First-principles data

## H interstitial in amorphous In-Ga-Zn-O (In:Ga:Zn = 1:4:1)
r2SCAN results
remark: a learned potential made the glass; not checked against measurements
σ over sites of the lowest single-hop barrier, proton hopping to another O, charge +1: 0.24 eV

## hydrogen interstitial defect in a-In-Zn-O, In/Zn = 1/5
DD-PBE0 results
remark: a learned potential made the glass; not checked against measurements; in r2SCAN it would probably ionise first at some sites; a larger cell would probably lower r2SCAN's barrier at some sites
site-to-site standard deviation of the lowest H hopping barrier, metal-to-metal hops, q = -1: 0.40 eV

## H interstitial in amorphous In-Ga-Zn-O (In:Ga:Zn = 5:1:3)
DD-PBE0 results
remark: a learned potential made the glass; not checked against measurements
σ over sites of the lowest single-hop barrier, proton hopping to another O, charge +1: 0.26 eV

## O vacancy holding two H in amorphous Ga-Zn oxide (Ga:Zn = 5:1)
HISS results
remark: a learned potential made the glass; not checked against measurements
site-to-site standard deviation of the lowest H hopping barrier, metal-to-metal hops, q = 0: 0.30 eV
site-to-site spread (one standard deviation) of the lowest elementary-hop barrier from two metal-coordinated H to one metal-coordinated H plus a hydroxyl in the 0 charge state: 0.32 eV
standard deviation among sites of the lowest energy barrier for two metal-bonded hydrogen atoms to combine into H<sub>2</sub> in a single hop (charge 0): 0.28 eV

## H interstitial in amorphous In-Ga-Zn-O (In:Ga:Zn = 1:2:1)
HSE06 results
remark: a learned potential made the glass; not checked against measurements
σ over sites of the lowest single-hop barrier, proton hopping to another O, charge +1: 0.30 eV

## an O vacancy holding one H in amorphous In-Ga-Zn oxide (In:Ga:Zn = 4:1:1)
HISS results
remark: a learned potential made the glass; not checked against measurements; in r2SCAN it would probably ionise first at some sites
inter-site standard deviation of the lowest single-step barrier, metal-bound H to hydroxyl, charge +1: 0.32 eV
site-to-site standard deviation of the lowest H hopping barrier, metal-to-metal hops, q = +1: 0.77 eV

## substitutional hydrogen on an oxygen site, H_O, in amorphous indium gallium zinc oxide (In:Ga:Zn = 2:3:1)
HSE06 (relaxed in HSE06) results
remark: a learned potential made the glass; not checked against measurements; in r2SCAN it would probably ionise first at some sites
inter-site standard deviation of the lowest single-step barrier, metal-bound H to hydroxyl, charge +1: 0.34 eV
site-to-site standard deviation of the lowest H hopping barrier, metal-to-metal hops, q = +1: 0.61 eV

## oxygen vacancy containing two hydrogen atoms, low-density amorphous InGaZnO<sub>4</sub>, 4.75 g/cc
HSE06 (relaxed in HSE06) results
remark: a learned potential made the glass; not checked against measurements
site-to-site standard deviation of the lowest H hopping barrier, metal-to-metal hops, q = 0: 0.31 eV